Relaxed structures from a DFT study of the aqueous cleavage of the Si-N bond of Si(NH2)F2-N(SiH3)2 (a cluster model of silicon nitride) by H3PO4; 3 further explicit waters

They can include metastable forms and fragments. Learned potentials proposed many of the starting structures.

An intermediate (2 F, 17 H, 2 N, 7 O, 1 P and 3 Si atoms, singlet), relaxed in B3LYP-D4 in a continuum of water:
32
pbc="F F F"
N -2.111 -0.862 -0.021
Si -0.618 -0.922 0.863
F -0.397 0.114 2.134
F -1.226 -2.109 1.925
N 0.732 -1.921 0.406
Si 2.16 -1.247 -0.338
Si 0.63 -3.638 0.71
O -1.347 2.438 -0.714
P -0.15 1.551 -1.2
O -0.492 1.054 -2.615
O 1.125 2.42 -1.35
O 0.088 0.429 -0.212
O -1.423 -1.274 -2.688
O -0.839 2.876 1.823
O 1.63 3.691 0.804
H -2.88 -1.398 0.378
H -2.467 0.042 -0.33
H 2.69 -0.074 0.397
H 1.986 -0.888 -1.767
H 3.21 -2.297 -0.282
H 1.685 -4.301 -0.098
H -0.671 -4.198 0.272
H 0.864 -4.01 2.128
H -1.277 2.69 0.263
H -0.864 0.067 -2.698
H 1.392 2.943 -0.496
H -1.718 -1.336 -1.732
H -0.717 -1.933 -2.789
H -0.748 1.962 2.161
H -1.434 3.337 2.435
H 0.821 3.491 1.33
H 2.366 3.302 1.303
